At the HSE06 on r2SCAN geometries level, an O atom (bonded to 2 In, 1 Ga and 1 Zn; 3.63 Å from the defect) at an O vacancy (charge 0; the missing O was bonded to 1 In, 1 Ga and 2 Zn; nearest metals In at 1.5 Å, Ga at 1.8 Å, Zn at 2.2 Å, Zn at 2.7 Å and Ga at 3.5 Å) in a-InGaZnO4 obtained at a quenching rate of 3 K ps⁻¹ (remark: such values missed their lab check; a learned potential made the glass; includes a lasting rearrangement of the glass) shows a C_Q (e²qQ/h) of ¹⁷O of 4.07 MHz. At the DFT-HSE06 level, O vacancy with added H near the amorphous SiO2/amorphous InGaZnO4 interface (model 2) (at a depth of 0.5 Å in amorphous InGaZnO4 from interface 2) (remark: one site in one model; the defect moves or rebonds away from this site; a lower structure may be missing; the passivant doesn't stay bonded at the defect; includes a wider rearrangement of the stack; not checked against measurements) shows a DFT reaction energy of passivation against H2 molecules, EF at mid-gap in amorphous InGaZnO4 (negative values exothermic) of -1.31 eV. According to rev-vdW-DF2//r2SCAN+rVV10, BCl3/β-Si3N4(0001) with 6.0 OH and 6.0 NH per nm² (molecularly adsorbed at 0.67 per nm²) (remark: not checked against measurements; the surface is metastable, as it has a lower form; a bond of the surface opens) has a ΔE_ads (negative means binding) of -0.96 eV. According to rev-vdW-DF2, HI adsorbed on Si-terminated tetragonal WSi2(112) (remark: some starts fell apart, so it may be short-lived) has a ΔE_ZPE,ads of 0.02 eV, a total net Bader charge summed over the adsorbate atoms of -0.04 e, an adsorbate-induced work function change, one adsorbate per 1.24 nm² of -0.02 eV and a highest-frequency harmonic mode of the adsorbate of 1732 cm-1.